{"formula": "antiperovskite Sm3SnC", "xc": "DFT (PBEsol)", "formation enthalpy [eV per atom]": -0.6}
{"formula": "KAsSe2", "sg": "C2/c", "xc": "r2SCAN meta-GGA", "formation enthalpy [eV per atom]": -0.7}
{"formula": "HgSeO2F", "sg": "P-1", "xc": "r2SCAN+rVV10", "formation enthalpy [eV per atom]": -1.0}
{"formula": "dicalcium cuprate", "sg": "Immm", "xc": "r2SCAN+rVV10", "formation enthalpy [eV per atom]": -2.5}
{"formula": "KHCl2", "sg": "Pnnm", "xc": "r2SCAN+rVV10", "formation enthalpy [eV per atom]": -1.5}
{"formula": "TiTeS", "sg": "P3m1", "xc": "r2SCAN+D4", "formation enthalpy [eV per atom]": -1.2}
{"formula": "TiPN3", "sg": "C2/m", "xc": "r2SCAN meta-GGA", "formation enthalpy [eV per atom]": -1.0}
{"formula": "MgGeO2F2", "sg": "Cmmm", "xc": "r2SCAN meta-GGA", "formation enthalpy [eV per atom]": -2.7}
{"formula": "KSn2(PO4)3", "sg": "R-3c", "xc": "r2SCAN meta-GGA", "formation enthalpy [eV per atom]": -2.3}
{"formula": "Zn2Sb3Br", "sg": "C2/c", "xc": "HSE06 hybrid DFT", "formation enthalpy [eV per atom]": -0.3}
{"formula": "LiPd7", "sg": "Fm-3m", "xc": "r2SCAN meta-GGA", "formation enthalpy [eV per atom]": -0.2}
{"formula": "Li2RuSi", "sg": "I4/mmm", "xc": "DFT (PBEsol)", "formation enthalpy [eV per atom]": -0.4}
{"formula": "Hf3HgB4", "sg": "Pmmm", "xc": "r2SCAN meta-GGA", "formation enthalpy [eV per atom]": -0.8}
{"formula": "FeAsSe", "sg": "P21/c", "xc": "r2SCAN meta-GGA", "formation enthalpy [eV per atom]": -0.2}
{"formula": "Pr2MgCu6", "sg": "C2/m", "xc": "r2SCAN meta-GGA", "formation enthalpy [eV per atom]": -0.1}
{"formula": "Ga2PSCl", "sg": "Pmn21", "xc": "r2SCAN+D4", "formation enthalpy [eV per atom]": -0.9}